Simulation summary

compound & space group & case & functional & remark & result \\
\hline
Sc-Pt-Ag compound Sc4Pt3Ag & R-3m, rhombohedral & Ti_Sc center (8-fold site), substituted fraction x = 1/16 & r²SCAN+SOC & - & density of states within about 0.4 eV of the Fermi level 0.621 states/eV per atom \\
Ru-Cu-Al compound Ru3Cu2Al5 & P2/m, monoclinic & - & r²SCAN+rVV10 & doubtful: it includes the strain energy of another functional's geometry & formation energy -0.62 eV per atom \\
NbCo2Te3 (niobium cobalt telluride) & P21/m, monoclinic & ultrathin sheet, 2 layers thick & r²SCAN+rVV10 & - & magnetic moment 0.41 μB per atom \\
Ru-Co compound Ru2Co & P-6m2, hexagonal & (11-20) slab, 7.9 Å thick & HSE06 & doubtful: it includes the strain energy of another functional's geometry & surface energy 2.48 J/m² \\